DFT results

Formula	Symmetry	System	Method	Result	lab value
LiBaPd	#194	(11$\bar{2}$0) surface plane	r2SCAN	work function 2.51 eV	-
GaAs:Zn ([Zn] = 10^18.8 cm⁻³, growth temperature 900 °C, anion share 0)	-	-	VASP (PBEsol)	log10 of the holes per cm³ 18.80; acceptor level 0.0212 eV; log10 of the compensating charge per cm³ 13.41; supersaturation -0.618 eV	-
LuAlO3	R3c	-	r²SCAN+rVV10	density 8.40 g/cm³; energy above competing phases 53 meV/atom; cohesive energy 7.01 eV/atom	LuAlO3 (perovskite, Pnma): density = 8.34 g/cm³ (single crystal)
KHf$_{2}$Se$_{4}$	#10	-	PBE	magnetic moment 0.00 μB/atom	-
AgCdSb$_{2}$O$_{7}$	#74	V$_{\mathrm{O}}^{0}$ center, in the oxygen-rich limit	r2SCAN	formation energy 1.59 eV	-
BaLa$_{2}$O$_{4}$	#227	element: O, temperature: 1200, vacancies: 2	PET-MAD corrected by r²SCAN, by classical dynamics	log10 of O's tracer diffusion coefficient (or its upper limit) at 1200 K with 2% of its sites empty, in dynamics under a potential corrected by DFT -6.70 cm²/s; log ionic conductivity of O (or its upper limit) at 1200 K with 2% of its sites empty -1.48 log₁₀ of S/cm; activation energy of O's diffusion with 2% of its sites empty, in dynamics under a potential corrected by DFT 0.70 eV	-
TlZnCl$_{3}$	#194	-	DD-r²SCANH with spin-orbit coupling	computed band gap 5.53 eV	-
BaNiGe$_{2}$	#63	(010) surface plane, non-spin-polarized	r2SCAN	surface energy 0.73 J/m2	-
1T-TiSeS	-	-	rev-vdW-DF2	volume 20.2 Å³/atom	-
TiNiBi	#216	-	HSE06	computed band gap 0.00 eV	-
Y$_{3}$ThN$_{4}$	#166	-	PBE	magnetic moment 0.00 μB/atom	-
BeWO$_{4}$	#82	-	rev-vdW-DF2	formation energy -2.42 eV/atom	-
Si: silicon with 1 B and 1 Si added, structure 5ab58b	-	-	our DFT code (PBEsol)	energy from the start -0.12 eV	-
ThPtSn	F-43m	(100) surface	r²SCAN+rVV10	surface energy 1.49 J/m2	-
Rb$_{4}$Au$_{7}$Sn$_{2}$	#166	(0001) surface plane	PBE	surface energy 0.23 J/m2	-
Ra$_{2}$BaZrO$_{5}$	#123	-	r2SCAN	formation energy -3.14 eV/atom	-
CaBe$_{2}$N$_{2}$	#140	(001) surface plane	r²SCAN+rVV10	surface energy 1.33 J/m2	-
KSc$_{4}$Ru$_{2}$Te	#63	(010) surface plane	PBE	work function 1.39 eV	-
alpha-PbSnF$_{4}$	-	-	HSE06	computed band gap 4.41 eV	PbSnF4 (fluorite, Fm-3m): band gap = 3.5 eV (quenched to room temperature)
SrLaRh$_{2}$Si$_{2}$	#129	-	r²SCAN+rVV10	computed band gap 0.00 eV	-
Pa$_{9}$Sc	#129	-	PBEsol	magnetic moment 0.00 μB/atom	-
silicon grown at 610 °C under a hydrogen partial pressure of 10^0 bar with indium and tin concentrations of 10^16.1 and 10^20 cm⁻³ respectively	-	-	VASP (PBEsol with hybrid band edges)	log10 of the holes per cm³ 16.07; acceptor level 0.0977 eV; log10 of the compensating charge per cm³ 12.18; supersaturation 0.364 eV	-
PbGe$_{3}$O$_{6}$	#147	(0001) surface plane	r²SCAN+rVV10	semilocal ionisation energy 4.06 eV; semilocal electron affinity 1.57 eV	-
surface with HO–Si(O)(O)–O–Si–Br dimers at a strain of +1%	-	-	VASP (PBE, half hole)	O 1s shift 0.85 eV; Si 2p shift of the right atom 1.59 eV	-